Calculated properties

crystal; symmetry; functional; remark; result
V4CrGa; #12; DFT (r2SCAN); metallic, and in good metals electrons carry most of the heat; "ratio of bulk to shear moduli (K/G) 1.57; P-wave velocity V_P 5.84 km/s; sound velocity v_T (shear mode) 3.43 km/s; mean sound speed 3.80 km/s; Debye temperature (Θ_D) 475 K; minimum phonon thermal conductivity 1.2 W/(m K)"
LiCm2HO3; #71; DFT (r2SCAN); -; energy separation to the next valence band of the same spin 0.55 eV
AgRhAsO6; P-31c; DFT (r2SCAN); -; cell volume per atom 11.2 Å3/atom
Mg2In8Al; P4/mmm; DFT (r2SCAN); -; formation energy from the elements -0.01 eV/atom